With LAK on r2SCAN geometries, we obtain for an O atom (bonded to 3 In; 3.47 Å from the defect) at an O vacancy holding one H (charge +1; as H on metal; the missing O was bonded to 2 In and 1 Ga; nearest metals In at 1.8 Å, In at 2.0 Å, Ga at 2.8 Å, In at 3.6 Å and Ga at 3.7 Å) in a-InGaO (In:Ga = 1:1) (remark: such values missed their lab check; a learned potential made the glass; includes a lasting rearrangement of the glass) a quadrupole coupling C_Q of ¹⁷O of 5.01 MHz. With scalar-relativistic CCSD(T), we obtain for a single gas-phase pair of neutral C and Ta atoms (energies in the center-of-mass system, collision at zero impact parameter, lowest state found) (remark: not checked against measurements; lacks spin-orbit coupling, which matters here) a distance of closest approach (at 1 eV) of 1.341 Å, a distance of closest approach (at 3 eV) of 1.299 Å, a distance of closest approach (at 10 eV) of 1.198 Å, a distance of closest approach (at 30 eV) of 1.046 Å and a distance of closest approach (at 100 eV) of 0.835 Å.